C16H16O6 (P-1, triclinic) | r2SCAN+rVV10 | E_above_hull: 226 meV per atom | energy of cohesion: 4.99 eV atom⁻¹ | crystallographic density D_x: 1.48 g/cm3
Pb12Ta9O20F29 (I4/m, tetragonal) | r2SCAN + spin-orbit coupling | r2SCAN gap with SOC: 2.91 eV
HfZn3Ga3 (R-3m, rhombohedral) | r2SCAN | Fermi-level density of states g(E_F) in the presence of SOC: 0.27 per eV per atom
YbGeBr4 (P2/m, monoclinic) | r2SCAN+rVV10 | calculated minimum direct band gap: 0.21 eV | calculated E_g^SOC: 0.00 eV
Ba3(BH4)3(BO3) (Cmc21, orthorhombic) | r2SCAN | E_above_hull: 0.0 meV per atom | energy of cohesion: 4.18 eV atom⁻¹ | crystallographic density D_x: 2.96 g/cm3
K2CdPH (P21/m) | r2SCAN shifted to the HSE06 gap | refractive index at 589 nm in a direction 52° from the a axis: 2.42 | refractive index at 589 nm at 34° to the c axis: 2.65 | refractive index along the b axis at 589 nm: 2.90
TiNiAl2 (P4/mmm, tetragonal) | r2SCAN | titanium 3d occupation number per atom: 3.1 | E_F-referenced center of mass of the occupied Ti 3d partial DOS: -1.69 eV | nickel 3d occupation number per atom: 8.8 | E_F-referenced center of mass of the occupied Ni 3d partial DOS: -1.93 eV | aluminum 3p occupation number per atom: 2.4 | E_F-referenced center of mass of the occupied Al 3p partial DOS: -3.39 eV
LaAuZn2Ge (Imm2, orthorhombic) | r2SCAN | nearest-neighbour bond length d(Zn–Ge): 2.47 Å | nearest-neighbour bond length d(Au–Zn): 2.57 Å | NN Zn–Zn separation: 2.57 Å | nearest-neighbour bond length d(La–Ge): 3.28 Å